Calculated properties

At the PBEsol level, Ru shows a mass per unit volume of 12.62 g/cm^3, a mean nearest-neighbour (NN) spacing of 2.629 Å, a cell length a of 2.691 Å, a unit-cell parameter c of 4.241 Å and an average nearest-neighbor distance at the 12-coordinate Ru site of 2.660 Å. Experimentally, Ru (P63/mmc) has a density of 12.2 g/cm³ (hcp, 293 K) and a = 2.704, c = 4.281 Å (hcp). According to PBE, MgO5Zn4 (space group R3m, #160) has a mass per unit volume of 4.919 g/cm^3, a mean nearest-neighbour (NN) spacing of 1.999 Å, a cell length a of 3.272 Å, a unit-cell parameter c of 39.96 Å and an average nearest-neighbor distance at the 4-coordinate Mg site of 1.988 Å. At the PBE level, HgO2Sb (space group R-3m, #166) (remark: doubtful) shows a mass per unit volume of 6.507 g/cm^3 and a unit-cell parameter c of 26.83 Å. At the PBE level, Ge3P4 (space group Fd-3m, #227) shows a mass per unit volume of 4.088 g/cm^3, a mean nearest-neighbour (NN) spacing of 2.432 Å, a cell length a of 10.36 Å and an average nearest-neighbor distance at the 4-coordinate P site of 2.475 Å. At the PBE level, Co7Fe3 (space group P3m1, #156) shows a mass per unit volume of 8.670 g/cm^3, a mean nearest-neighbour (NN) spacing of 2.474 Å, a cell length a of 2.492 Å, a unit-cell parameter c of 20.66 Å and an average nearest-neighbor distance at the 12-coordinate Fe site of 2.522 Å. At the PBEsol level, CoNb2NiSi2 (space group R-3m, #166) shows a mass per unit volume of 6.608 g/cm^3, a mean nearest-neighbour (NN) spacing of 2.386 Å, a cell length a of 3.769 Å, a unit-cell parameter c of 22.03 Å and an average nearest-neighbor distance at the 10-coordinate Nb site of 2.737 Å. According to PBEsol, Li2SnBr4Cl2 (space group I4/mmm) has a mass per unit volume of 3.422 g/cm^3, a mean nearest-neighbour (NN) spacing of 2.736 Å, a cell length a of 7.460 Å, a unit-cell parameter c of 9.123 Å and an average nearest-neighbor distance at the 12-coordinate Li site of 3.569 Å. According to PBEsol, CoFeNiPt (space group Pmmm, #47) has a mass per unit volume of 12.84 g/cm^3, a mean nearest-neighbour (NN) spacing of 2.543 Å, a cell length a of 3.585 Å, a unit cell dimension b of 3.607 Å, a unit-cell parameter c of 3.686 Å and an average nearest-neighbor distance at the 12-coordinate Pt site of 2.564 Å.